{"compound": "hexagonal Hf3Pt2CuZn3", "space_group": "P-62m", "method": "DFT (r2SCAN)", "DOS at EF with SOC [per eV per atom]": 0.61, "cohesive energy per atom with spin-orbit coupling (SOC) [eV atom⁻¹]": 4.77}
{"compound": "monoclinic Rb2Dy4Cu4S9", "space_group": "C2/m", "method": "r2SCAN shifted to the HSE06 gap", "remark": "4f levels left out", "computed blueshift of the absorption onset from the bandgap [eV]": 1.07, "direct-transition absorption onset at α = 10 × 10⁴ cm⁻¹ [eV]": 3.35, "coefficient of direct absorption for 589 nm light [per μm]": 0.30, "theoretical maximum power conversion efficiency of a 0.5 μm thick solar cell from direct absorption [%]": 8.5}
{"compound": "Zr8Pd3Ag", "space_group": "P4/mmm", "method": "DFT (r2SCAN)", "first-neighbor distance r(Zr–Pd) [Å]": 2.90, "first-neighbor distance r(Zr–Ag) [Å]": 3.02}
{"compound": "monoclinic Cs2Rb3OsO6", "space_group": "C2/m", "method": "DFT (r2SCAN)", "effective valence band density of states (300 K) [cm^-3]": 9e+20, "energy separation to the next valence band of the same spin [eV]": 1.68, "energy distance to the opposite-spin VBM [eV]": 1.46}
{"compound": "tetragonal Y2MgIn", "space_group": "P4/mmm", "method": "DFT (r2SCAN)", "V/N [Å³ per atom]": 26.8}
{"compound": "monoclinic CsKMnI4", "space_group": "P2_1/m", "method": "r2SCAN+U+rVV10", "V/N [Å³ per atom]": 44.2}
{"compound": "orthorhombic CsHgAmSe3", "space_group": "Cmcm", "method": "r2SCAN+rVV10", "magnitude of the Am spin magnetic moment with spin-orbit coupling [μB]": 5.81, "total spin magnetic moment with spin-orbit coupling [μB per formula unit]": 5.85}
{"compound": "monoclinic V2FeRuSb2", "space_group": "Pm", "method": "DFT (r2SCAN)", "Bader volume averaged over V sites [Å³]": 11.7, "Bader volume averaged over Fe sites [Å³]": 14.5, "Bader volume averaged over Ru sites [Å³]": 20.0, "Bader volume averaged over Sb sites [Å³]": 23.0}
{"compound": "Mg2InSbN4", "space_group": "Pmn21", "method": "DFT (r2SCAN)", "r2SCAN band gap without spin-orbit coupling [eV]": 1.53}
{"compound": "monoclinic FeSeBr7", "space_group": "Pc", "method": "hybrid DFT (HSE06)", "computed lowest direct bandgap [eV]": 2.75}
{"compound": "Au3Zn2In2", "space_group": "C2/m", "method": "DFT (r2SCAN)", "indium 5p occupation number per atom": 2.3, "occupied In 5p band centre relative to EF [eV]": -3.89}
{"compound": "Ca5Au2Sn", "space_group": "I4/mcm", "method": "DFT (r2SCAN)", "single-crystal elastic constant C11 [GPa]": 66.0, "single-crystal elastic constant C12 [GPa]": 30.5, "single-crystal elastic constant C13 [GPa]": 30.8, "single-crystal elastic constant C33 [GPa]": 44.2, "single-crystal elastic constant C44 [GPa]": 23.6, "single-crystal elastic constant C66 [GPa]": 27.1}